{"formula": "Pt9AuHg2P2", "sg": "Cm", "case": "far pair", "xc": "r2SCAN meta-GGA", "density of states within about 0.4 eV of the Fermi level [states/eV per atom]": 0.319, "interaction energy of the pair (negative for attraction) [eV]": 0.434}
{"formula": "CdCl2", "case": "neutral missing cadmium atom (VCd) in a sheet, with +0.8% equibiaxial in-plane strain applied to a 36-atom cell", "xc": "DFT (PBEsol)", "work function [eV]": 7.9}
{"formula": "cubic CrV3", "sg": "Fm-3m, no. 225", "xc": "BLYP", "remark": "doubtful", "energy of mixing from V and Cr in the Im-3m structure [meV/atom]": -34.65}
{"formula": "orthorhombic AlCdInO4", "sg": "Imma, no. 74", "xc": "revPBE+D3(BJ)", "mean electron mass [electron masses]": 0.22}
{"formula": "cubic Al4CdO8Zn", "sg": "F-43m, no. 216", "case": "neutral missing oxygen atom (VO) (next to 3 Al and 1 Zn), supercell size: 28 atoms, reference: pure elements", "xc": "DFT (PBEsol)", "defect formation energy [eV]": 5.9}
{"formula": "tetragonal CdCu2S4Ti (100)", "sg": "I-42m, no. 121", "case": "film thickness 5.4 Å", "xc": "r2SCAN meta-GGA", "electron affinity [eV]": 4.6}
{"formula": "NiCu5", "sg": "C2/m", "case": "(010) surface, 7.5 Å film", "xc": "DFT-LDA", "remark": "doubtful: it includes the strain energy of another functional's geometry", "surface energy [J/m²]": 2.2}
{"formula": "InGa4", "sg": "P4/nbm", "case": "(100) surface, 5.7 Å film", "xc": "DFT (PBE)", "density of states within about 0.2 eV of the Fermi level [states/eV per atom]": 0.419}